When a pair made of a C monovacancy and B on the Si site in 4H-SiC (4H polytype, charge 0, Cs symmetry, local vibrational mode: the 2nd highest of 2, mostly of atoms other than the defect's B, in a phonon gap) is calculated with r2SCAN, the share of the mode's kinetic energy (on a C 1.65 Å from the defect's B) is 0.31, the share of the mode's kinetic energy (on a nearby C, the higher in share of 2 such) is 0.13, the share of the mode's kinetic energy (on a nearby C, the lower in share of 2 such) is 0.08, the share of the mode's kinetic energy (on a C 1.64 Å from the defect's B, the higher in share of 2 such) is 0.08, the share of the mode's kinetic energy (on the defect's B) is 0.04 and the share of the mode's kinetic energy (on a C 1.64 Å from the defect's B, the lower in share of 2 such) is 0.03. We ran HSE06 ΔSCF on r2SCAN geometries on an O atom (neighbours Ga at 1.83 Å (which has 4 O), Ga at 1.87 Å (4 O), In at 2.00 Å (5 O)) in amorphous In-Ga-Zn-O (In:Ga:Zn = 2:3:1) (defect-free, melt-quenched sample 4) (remark: not checked against measurements; a learned potential made the glass) and found that its core-level O 1s binding-energy shift (relative to its element's mean in the defect-free film) is 0.53 eV. When the band of the Ti-Cl stretch of Cl bonded to Ti (mixed with the antisymmetric Hf-O stretch of O bonded to three Hf and Ti; antisymmetric Hf-O stretch of OH bonded to two Hf; one mode per cell) at the reacting site after the step O-H* + TiCl4 → O-TiCl3* + HCl on hydroxylated monoclinic HfO2(-111) slab carrying 2.3 bridging and 2.3 terminal OH groups per square nanometer (computational cell 1.3 nm² in area) is calculated with r2SCAN+rVV10 (remark: such values missed their lab check in r2SCAN+rVV10; the product may have lower forms; less sure, as it couples to atoms that were held), the harmonic wavenumber is 435 cm-1 and the harmonic wavenumber with D in place of H is 433 cm-1. We ran G0W0@ωB97X-D3(BJ)//ωB97X-D3(BJ) on gaseous SiMe3I (name: iodotrimethylsilane) (remark: not checked against measurements) and found that its binding energy of occupied level 8 (counted from the highest, with levels of like energy grouped) is 20.7 eV, its binding energy of occupied level 9 (counted from the highest, with levels of like energy grouped) is 22.4 eV and its binding energy of occupied level 10 (counted from the highest, with levels of like energy grouped) is 23.3 eV. When an O atom (bonded to 2 Ga and 1 Zn; 2.77 Å from the defect) at interstitial H (charge -1; as a hydroxyl; nearest metals Zn at 2.3 Å, Ga at 2.6 Å, In at 2.7 Å, In at 2.7 Å and In at 2.8 Å) in amorphous In-Ga-Zn-O (In:Ga:Zn = 1:2:1) is calculated with HSE06 on r2SCAN geometries (remark: such values missed their lab check; a learned potential made the glass; metals trap two of the electrons, and in HSE06 such forms are almost never as stable as charge +1; includes a lasting rearrangement of the glass), the quadrupole coupling C_Q of ¹⁷O is 5.08 MHz. We ran r2SCAN on interstitial H near the interface of Al2O3 on Si(001) (0.5 Å into the amorphous Al2O3 from interface 1, the upper (001) face of Si against Al2O3, bonded to 1 O at charge +1, bonded to 1 Al at charge -1, Fermi level at the VBM of Si, against H2 molecules) (remark: one site in one model; not checked against measurements) and found that its formation energy (charge -1) is 1.31 eV. When the reaction N-H* + N-Ti(OiPr)3* → (N)2Ti(OiPr)2* + iPrOH (later ligand exchange; following N-H* + Ti(OiPr)4 → N-Ti(OiPr)3* + iPrOH; the grafted Ti is bonded to one NH of the surface) on β-Si3N4(0001) with 6.0 NH2 and 6.0 NH per nm² (1.50 nm² cell) is calculated with HSE06-D3(BJ)//r2SCAN+rVV10 (remark: may be largely strain), the calculated gap of the thin slab with its surface states (after the step, with any gaseous product gone) is 4.17 eV, the highest occupied level of the slab (after the step, with any gaseous product gone, relative to vacuum) is -5.12 eV and the lowest unoccupied level of the slab (after the step, with any gaseous product gone, relative to vacuum) is -0.95 eV. We ran HSE06 on a pair made of P on the N site and Mn on the Ga site in wurtzite GaN (P6_3mc, no. 186) (charge 0, spin 2, about C3v symmetry, nucleus: Ga with 3 N at 1.93 to 1.94 Å and 1 P at 2.24 Å, 3.74 Å from the atom with the most spin, mean of 3 alike) and found that its quadrupole coupling eQVzz/h of ⁶⁹Ga is -6.59 MHz, its field-gradient asymmetry η is 0.75, its net spin on the atom (in its Voronoi cell) is 0.006 electrons, its net s spin on the atom (in its PAW sphere) is 0.003 electrons, its net p spin on the atom (in its PAW sphere) is 0.007 electrons and its net d spin on the atom (in its PAW sphere) is -0.001 electrons. We ran PBE0-D3(BJ)/SMD//B3LYP-D4 on the aqueous Si(SiH3)3–Cl + H3O⁺ acid hydrolysis reaction (Si–Cl cleavage, cluster model of Si following a halogen etch) (extra explicit waters: 4, etchant: 1 M, mechanism: associative) (remark: this method missed its lab check; probably too high, as the hydronium must stay beside the bond) and found that its Gibbs energy of the reactant complex relative to the separated reactants (25 °C) is 31.9 kJ/mol, its Gibbs energy of the intermediate relative to the separated reactants (adduct, 25 °C) is 47.8 kJ/mol, its Gibbs energy of the second transition state relative to the separated reactants (Si-Cl breaks and 2 H transfers, 25 °C) is 51.7 kJ/mol and its Gibbs energy of the product complex relative to the separated reactants (25 °C) is 40.6 kJ/mol. When Sn on Si's site near the interface of Si4O5N2 on Si(001) (1.2 Å into the amorphous Si4O5N2 from interface 2, at a site bonded to 1 N + 3 O) is calculated with HSE06 (remark: one site in one model; one charge is only metastable; includes a wider rearrangement of the stack; this method missed its lab check), the transition level above valence band of amorphous Si4O5N2 (0/-2) is 4.13 eV and the transition level below conduction band of amorphous Si4O5N2 (0/-2) is 1.87 eV. We ran r2SCAN on an extra O atom in amorphous Hf41Si11N48 (mean over cells, without zero-point energy) (remark: not checked against measurements; an unconverged hop may be higher; the glass itself settled at a saddle, which makes this unsure; for H in metallic glasses such barriers are mostly above the measured ones; a learned potential made the glass) and found that its activation energy of permeation (per atom, from triplet O2 gas) is -2.61 eV. We ran BEEF-vdW on rev-vdW-DF2 geometries on an ordered monolayer of the thiol C11H25NS (R-SH → RS* + ½ H2, R = 11-aminoundecyl) on bare Co(0001) substrate (5.44 molecules/nm², 2 per cell) (remark: this kind of calculation missed its lab check; such changes were mostly too negative) and found that its change in work function on coating is -1.39 eV. When wurtzite ZnS with Mg on 33.3% of the cation sites (stress-free, one quasi-random Zn32Mg16S48 cell) is calculated with LDA (remark: not checked against measurements), the electromechanical coupling kt² is 1.5 %. We ran rev-vdW-DF2 on the band of the O-H stretch of hydrogen-bonded OH bonded to Si (the higher in wavenumber of 2 such; one mode per cell) at the reacting site after the step Ge-O-H* + HfCl4 → Ge-O-HfCl3* + HCl (earlier: GeCl4 binds at O-H and loses Cl as HCl, then H2O replaces the grafted group's Cl with OH, releasing HCl (three times)) on α-cristobalite SiO2(101) with a single-silanol density of 4.9 nm⁻² (computational cell 1.6 nm² in area) (remark: such values missed their lab check in r2SCAN+rVV10; the product may have lower forms) and found that its harmonic wavenumber is 3361 cm-1. When the wet-etch step in which HF in water breaks the Cd-Te bond of the CdTe cluster model Cd(OH)(H2O)2-TeH (microsolvated by 3 extra waters, 1 mol/L etchant, metal binds the entering ligand first) is calculated with ωB97M-V/SMD//B3LYP-D4 (remark: this method missed its lab check; a structure keeps a stray imaginary mode; includes the metal's uptake of water; the metal may hold too few waters), the Gibbs energy of the reactant complex relative to the separated reactants (25 °C) is -42.3 kJ/mol, the Gibbs energy of the first transition state relative to the separated reactants (Cd-F forms, 25 °C) is -28.0 kJ/mol, the Gibbs energy of the intermediate relative to the separated reactants (with the bond whole and a new group other than water on the metal, 25 °C) is -44.3 kJ/mol, the Gibbs energy of the second transition state relative to the separated reactants (Cd-O forms and Cd-Te breaks, 25 °C) is 21.3 kJ/mol and the Gibbs energy of the product complex relative to the separated reactants (25 °C) is 6.6 kJ/mol. When Pd on Zn's site in wurtzite ZnO (P63mc) (in its lowest form at each charge) is calculated with DD-r2SCAN (remark: not checked against measurements), the relaxation volume (charge -1, Fermi level at the valence band top) is 5.9 Å³, the relaxation volume (charge -1, Fermi level at the conduction band bottom) is 3.4 Å³, the slope of the formation energy with tensile biaxial strain in the (001) plane (charge -1, Fermi level at the valence band top) is -89 meV/%, the slope of the formation energy with tensile strain under uniaxial stress along [100] (charge -1, Fermi level at the valence band top, minimum over orientations) is -50 meV/% and the slope of the formation energy with tensile strain under uniaxial stress along [100] (charge -1, Fermi level at the valence band top, maximum over orientations) is -12 meV/%.